Relaxed structures from a DFT study of the reaction O-H* + AlMeCl2 → O-AlCl2* + CH4 (first ligand exchange) on hydroxylated α-Al2O3(0001), with 15.3 bridging OH per nm²

They can include metastable forms, forms that only their symmetry keeps from distorting, and reference structures, such as a clean host or a free molecule. Many lattices were held, and may come from another functional. Learned potentials proposed many of the starting structures, and made any amorphous part.

A slab (50 Al, 2 Cl, 20 H and 84 O atoms), relaxed in r2SCAN+rVV10 with the first 35 atoms held:
156
Lattice="12.5758 0 0 -6.2879 10.891 0 0 0 22.5" pbc="T T F"
Al 0.001 0 6
Al 8.085 1.556 6
Al 3.594 3.112 6
Al -0.897 4.668 6
Al 7.187 6.224 6
Al 2.696 7.78 6
Al -1.796 9.335 6
O 11.002 0.59 6.137
O 1.299 1.069 6.137
O 3.871 1.453 6.137
O 6.511 2.146 6.137
O 9.383 2.625 6.137
O -0.621 3.009 6.137
O 2.019 3.702 6.137
O 4.892 4.181 6.137
O 7.464 4.565 6.137
O -2.472 5.258 6.137
O 0.401 5.737 6.137
O 2.972 6.121 6.137
O 5.612 6.814 6.137
O -4.091 7.293 6.137
O -1.519 7.677 6.137
O 1.121 8.369 6.137
O 3.994 8.848 6.137
O 6.565 9.233 6.137
O -3.37 9.925 6.137
O -0.498 10.404 6.137
O 2.074 10.789 6.137
Al 5.391 1.038 7.002
Al 0.899 2.594 7.002
Al 8.984 4.149 7.002
Al 4.492 5.705 7.002
Al 0.001 7.261 7.002
Al -4.491 8.817 7.002
Al 3.594 10.373 7.002
Al 2.696 0.52 7.28
Al 10.78 2.075 7.28
Al 6.287 3.629 7.277
Al 1.797 5.185 7.279
Al -2.692 6.743 7.279
Al 5.391 8.301 7.277
Al 0.896 9.854 7.277
O 4.276 0.064 8.275
O 6.788 0.555 8.268
O 9.598 0.931 8.276
O -0.218 1.625 8.28
O 2.294 2.116 8.276
O 5.105 2.488 8.271
O 7.867 3.183 8.281
O 10.38 3.67 8.278
O 0.613 4.042 8.279
O 3.379 4.736 8.278
O 5.892 5.235 8.278
O 8.699 5.599 8.28
O -1.112 6.286 8.281
O 1.399 6.775 8.275
O 4.211 7.157 8.279
O 6.968 7.85 8.282
O -3.094 8.339 8.276
O -0.283 8.706 8.272
O 2.485 9.4 8.279
O 4.991 9.893 8.282
O -4.775 10.271 8.276
Al 8.084 1.548 9.145
Al 7.19 6.231 9.142
Al 2.692 7.775 9.136
Al 0.002 0.007 9.153
Al 3.593 3.107 9.154
Al -0.896 4.664 9.154
Al -1.79 9.331 9.153
Al 5.377 1.026 9.603
Al 0.899 2.6 9.611
Al 8.98 4.153 9.606
Al 4.488 5.708 9.6
Al -0.003 7.251 9.612
Al -4.479 8.832 9.607
Al 3.588 10.371 9.611
O 6.698 2.022 10.435
O 4.722 4.083 10.441
O 1.31 8.262 10.438
O 8.357 0.117 10.457
O 11.18 0.475 10.469
O 1.1 0.977 10.473
O 3.871 1.683 10.452
O 9.183 2.519 10.454
O -0.626 3.225 10.477
O 2.21 3.601 10.461
O 7.445 4.806 10.473
O -2.289 5.147 10.461
O 0.222 5.613 10.473
O 2.979 6.351 10.461
O 5.784 6.71 10.487
O 8.301 7.189 10.454
O -1.52 7.897 10.457
O 3.818 8.733 10.482
O 6.576 9.473 10.458
O -3.187 9.822 10.465
O -0.68 10.29 10.45
Al 6.288 3.601 11.321
Al 2.694 0.542 11.42
Al 10.742 2.065 11.383
Al 1.832 5.17 11.414
Al -2.681 6.742 11.394
Al 5.422 8.328 11.356
Al 0.896 9.85 11.387
Al -0.02 0.04 11.728
Al 8.037 1.58 11.72
Al 3.611 3.133 11.733
Al -0.914 4.679 11.717
Al 7.186 6.278 11.704
Al 2.648 7.78 11.682
Al -1.819 9.368 11.72
O 5.168 2.689 12.515
O 6.926 0.44 12.59
O 9.564 1.101 12.559
O 2.519 2.006 12.629
O 7.647 3.15 12.571
O 10.497 3.566 12.575
H 8.426 3.735 12.588
O 0.618 4.151 12.619
O 3.205 4.659 12.591
O 8.692 5.774 12.567
O -1.315 6.195 12.622
O 1.519 6.657 12.554
H -0.567 6.819 12.641
O 6.77 7.792 12.6
O -2.946 8.222 12.588
O -0.275 8.877 12.553
O 2.283 9.292 12.605
O 5.14 9.761 12.602
H 3.012 9.936 12.635
O -4.784 10.48 12.599
O -2.228 10.878 12.601
H 4.785 0.627 12.693
O -0.513 1.522 12.651
H 1.73 2.547 12.748
O 5.998 5.222 12.699
O 4.221 7.29 12.676
H 7.517 8.416 12.658
H 0.086 2.27 12.755
H 6.48 4.767 13.417
H 4.148 7.879 13.446
H 5.562 9.507 13.43
H 7.252 0.201 13.462
H 9.766 1.294 13.475
H 5.298 2.856 13.462
H -1.828 3.345 13.475
H 0.767 4.524 13.495
H 8.846 6.011 13.483
H 1.767 6.576 13.492
H -2.608 7.983 13.456
H -0.098 9.09 13.471
H -4.57 10.853 13.459
Al 4.307 5.551 13.584
Cl 5.203 4.238 15.199
Cl 3.108 6.629 15.188

A slab (50 Al, 2 Cl, 20 H and 84 O atoms), relaxed in r2SCAN+rVV10 with the first 35 atoms held:
156
Lattice="12.5758 0 0 -6.2879 10.891 0 0 0 22.5" pbc="T T F"
Al 0.001 0 6
Al 8.085 1.556 6
Al 3.594 3.112 6
Al -0.897 4.668 6
Al 7.187 6.224 6
Al 2.696 7.78 6
Al -1.796 9.335 6
O 11.002 0.59 6.137
O 1.299 1.069 6.137
O 3.871 1.453 6.137
O 6.511 2.146 6.137
O 9.383 2.625 6.137
O -0.621 3.009 6.137
O 2.019 3.702 6.137
O 4.892 4.181 6.137
O 7.464 4.565 6.137
O -2.472 5.258 6.137
O 0.401 5.737 6.137
O 2.972 6.121 6.137
O 5.612 6.814 6.137
O -4.091 7.293 6.137
O -1.519 7.677 6.137
O 1.121 8.369 6.137
O 3.994 8.848 6.137
O 6.565 9.233 6.137
O -3.37 9.925 6.137
O -0.498 10.404 6.137
O 2.074 10.788 6.137
Al 5.39 1.038 7.002
Al 0.899 2.594 7.002
Al 8.984 4.149 7.002
Al 4.492 5.705 7.002
Al 0.001 7.261 7.002
Al -4.49 8.817 7.002
Al 3.594 10.373 7.002
Al 2.696 0.52 7.279
Al 10.781 2.076 7.281
Al 6.288 3.63 7.278
Al 1.796 5.185 7.279
Al -2.692 6.742 7.28
Al 5.39 8.301 7.277
Al 0.897 9.854 7.277
O 4.276 0.063 8.276
O 6.789 0.555 8.27
O 9.6 0.932 8.277
O -0.216 1.625 8.279
O 2.295 2.116 8.275
O 5.106 2.488 8.273
O 7.867 3.182 8.284
O 10.379 3.672 8.278
O 0.615 4.043 8.278
O 3.377 4.737 8.279
O 5.89 5.232 8.278
O 8.696 5.598 8.282
O -1.114 6.288 8.279
O 1.398 6.779 8.273
O 4.21 7.157 8.28
O 6.967 7.847 8.283
O -3.095 8.337 8.276
O -0.283 8.708 8.272
O 2.486 9.402 8.279
O 4.992 9.895 8.281
O -4.773 10.268 8.275
Al 0.005 0.008 9.15
Al 8.087 1.548 9.147
Al 7.185 6.227 9.144
Al 2.69 7.777 9.137
Al 3.592 3.108 9.153
Al -0.895 4.666 9.157
Al -1.79 9.33 9.152
Al 5.377 1.027 9.601
Al 0.899 2.602 9.615
Al 8.98 4.151 9.61
Al 4.478 5.707 9.603
Al -0.002 7.254 9.611
Al -4.482 8.825 9.602
Al 3.594 10.375 9.611
O 3.865 1.68 10.449
O 6.7 2.018 10.437
O 4.712 4.083 10.444
O 1.31 8.27 10.437
O 8.365 0.122 10.46
O 11.187 0.479 10.469
O 1.112 0.968 10.464
O 9.192 2.522 10.464
O -0.625 3.234 10.464
O 2.208 3.597 10.467
O 7.436 4.799 10.48
O -2.294 5.147 10.465
O 0.216 5.626 10.467
O 2.971 6.352 10.465
O 5.781 6.702 10.49
O 8.296 7.186 10.456
O -1.521 7.9 10.457
O 3.82 8.735 10.478
O 6.573 9.467 10.45
O -3.183 9.815 10.462
O -0.682 10.295 10.457
Al 6.273 3.584 11.316
Al 2.702 0.524 11.394
Al 10.779 2.08 11.396
Al 1.809 5.177 11.436
Al -2.686 6.742 11.389
Al 5.421 8.323 11.353
Al 0.903 9.856 11.387
Al -0.02 0.033 11.722
Al 8.062 1.586 11.722
Al 3.563 3.147 11.731
Al -0.916 4.69 11.727
Al 7.18 6.269 11.709
Al 2.652 7.788 11.68
Al -1.814 9.357 11.721
O 5.132 2.687 12.513
O 6.938 0.451 12.59
H 4.821 0.605 12.648
O 9.596 1.111 12.568
O -0.433 1.542 12.628
O 2.451 1.995 12.603
O 7.632 3.146 12.576
O 10.517 3.564 12.596
H 8.403 3.742 12.599
O 0.612 4.214 12.584
O 3.197 4.669 12.604
O 8.69 5.769 12.566
O -1.33 6.213 12.619
O 1.524 6.686 12.564
H -0.573 6.825 12.639
O 6.77 7.788 12.598
O -2.948 8.224 12.594
H 7.52 8.41 12.638
O -0.269 8.886 12.554
O 2.29 9.304 12.603
O 5.142 9.759 12.601
H 3.021 9.946 12.634
O -4.772 10.436 12.565
O -2.218 10.877 12.615
H 0.316 2.164 12.668
O 5.996 5.226 12.733
O 4.227 7.293 12.662
H 6.488 4.75 13.429
H 4.157 7.876 13.437
H -2.591 7.956 13.445
H 5.554 9.497 13.431
H 7.259 0.207 13.463
H 9.773 1.325 13.485
H 2.812 1.761 13.463
H 5.29 2.875 13.453
H -1.711 3.307 13.454
H 0.803 4.448 13.495
H 8.858 5.995 13.482
H 1.757 6.592 13.502
H -0.088 9.086 13.474
H -4.599 10.69 13.472
Al 4.31 5.555 13.586
Cl 5.112 4.141 15.191
Cl 3.212 6.689 15.21

A slab (50 Al, 2 Cl, 20 H and 84 O atoms), relaxed in r2SCAN+rVV10 with the first 35 atoms held:
156
Lattice="12.5758 0 0 -6.2879 10.891 0 0 0 22.5" pbc="T T F"
Al 0.001 0 6
Al 8.085 1.556 6
Al 3.594 3.112 6
Al -0.897 4.668 6
Al 7.187 6.224 6
Al 2.696 7.78 6
Al -1.796 9.335 6
O 11.002 0.59 6.137
O 1.299 1.069 6.137
O 3.871 1.453 6.137
O 6.511 2.146 6.137
O 9.383 2.625 6.137
O -0.621 3.009 6.137
O 2.019 3.702 6.137
O 4.892 4.181 6.137
O 7.464 4.565 6.137
O -2.472 5.258 6.137
O 0.401 5.737 6.137
O 2.972 6.121 6.137
O 5.612 6.814 6.137
O -4.091 7.293 6.137
O -1.519 7.677 6.137
O 1.121 8.369 6.137
O 3.994 8.848 6.137
O 6.565 9.233 6.137
O -3.37 9.925 6.137
O -0.498 10.404 6.137
O 2.074 10.789 6.137
Al 5.391 1.038 7.002
Al 0.899 2.594 7.002
Al 8.984 4.149 7.002
Al 4.492 5.705 7.002
Al 0.001 7.261 7.002
Al -4.491 8.817 7.002
Al 3.594 10.373 7.002
Al 2.694 0.516 7.28
Al 10.778 2.072 7.28
Al 6.292 3.63 7.279
Al 1.797 5.191 7.274
Al -2.696 6.744 7.276
Al 5.39 8.298 7.28
Al 0.9 9.855 7.279
O 4.273 0.072 8.283
O 6.786 0.56 8.278
O 9.601 0.932 8.279
O -0.214 1.622 8.283
O 2.295 2.116 8.284
O 5.108 2.488 8.284
O 7.873 3.174 8.282
O 10.384 3.665 8.278
O 0.616 4.041 8.282
O 3.381 4.728 8.275
O 5.893 5.22 8.278
O 8.703 5.594 8.277
O -1.122 6.294 8.266
O 1.398 6.786 8.272
O 4.213 7.153 8.269
O 6.974 7.843 8.277
O -3.095 8.341 8.273
O -0.289 8.717 8.275
O 2.477 9.404 8.276
O 4.991 9.894 8.276
O -4.776 10.269 8.279
Al 3.6 3.111 9.14
Al -0.911 4.672 9.137
Al 8.091 1.549 9.158
Al 7.197 6.22 9.153
Al 2.703 7.79 9.16
Al -1.806 9.338 9.155
Al 6.284 10.883 9.156
Al 5.392 1.034 9.613
Al 0.891 2.581 9.6
Al 8.982 4.14 9.616
Al 4.515 5.708 9.594
Al -0.017 7.292 9.588
Al -4.498 8.809 9.611
Al 3.591 10.365 9.62
O 0.181 5.639 10.404
O 2.985 6.333 10.413
O 5.813 6.692 10.448
O 8.359 0.121 10.461
O 11.189 0.475 10.473
O 1.107 0.962 10.475
O 3.855 1.683 10.47
O 6.696 2.034 10.467
O 9.208 2.517 10.478
O -0.6 3.225 10.488
O 2.215 3.612 10.468
O 4.698 4.081 10.486
O 7.464 4.781 10.464
O -2.28 5.131 10.465
O 8.309 7.178 10.46
O -1.528 7.905 10.454
O 1.303 8.244 10.461
O 3.796 8.73 10.456
O 6.556 9.445 10.459
O -3.19 9.812 10.462
O -0.689 10.298 10.467
Al 1.762 5.266 11.191
Al 2.682 0.505 11.382
Al 10.791 2.065 11.421
Al 6.305 3.623 11.399
Al -2.68 6.734 11.389
Al 5.373 8.268 11.399
Al 0.907 9.844 11.392
Al 8.068 1.569 11.731
Al 3.597 3.119 11.704
Al -0.893 4.681 11.715
Al 7.175 6.237 11.72
Al -1.818 9.359 11.729
Al 6.246 10.853 11.726
Al 2.645 7.756 11.776
O 0.765 4.31 12.542
O 4.227 7.295 12.505
O 4.042 0.006 12.614
O 6.934 0.439 12.601
O 9.604 1.108 12.571
O 2.375 2.067 12.6
O 5.112 2.638 12.565
O 7.659 3.095 12.627
H 1.065 3.385 12.574
O -1.959 3.55 12.635
O 6.025 5.109 12.595
O 8.721 5.754 12.56
O -1.281 6.204 12.594
O 1.598 6.546 12.585
H -0.536 6.832 12.621
O 6.77 7.751 12.613
O -2.934 8.215 12.607
H 7.525 8.362 12.639
O -0.276 8.872 12.556
O 2.254 9.302 12.621
O 5.11 9.739 12.588
O -4.765 10.444 12.554
H 4.802 0.614 12.653
O -0.463 1.443 12.68
H 8.401 3.723 12.664
H 3.033 9.884 12.664
O 3.258 4.607 12.771
H 4.057 5.187 12.751
H 0.356 1.892 12.905
H 7.292 0.159 13.448
H 9.786 1.304 13.491
H 2.677 1.831 13.485
H 5.285 2.854 13.483
H -1.615 3.341 13.51
H 6.344 4.882 13.474
H 8.885 5.981 13.477
H 4.306 7.308 13.469
H -2.563 7.943 13.452
H -0.068 9.044 13.476
H 5.382 9.452 13.463
H -4.561 10.543 13.484
Al 1.946 5.374 13.866
Cl 3.261 6.478 15.26
Cl 0.959 4.16 15.38
